## bismuth ruthenium iron oxide (Bi2RuFeO6) [R3, No. 146]
PBEsol results
heat of formation: -1.2 eV per atom

## InAlN2 [P3m1], -0.5% biaxial strain in the (0001) plane
SevenNet-0 (machine-learned potential) results
strain energy Es: 0.688 meV/atom
mean in-plane stress (negative in compression): -1.669 GPa

## titanium aluminide [P-6m2, No. 187], biaxially strained by +2% in the (0001) plane
PET-OMat-S (machine-learned potential) results
V/N: 17 Å³ per atom

## potassium lanthanum zirconium oxide (KLaZr2O6) [Pmma, No. 51], biaxially strained by -1.5% in the (001) plane
CHGNet 0.3.0 (machine-learned potential) results
V/N: 14 Å³ per atom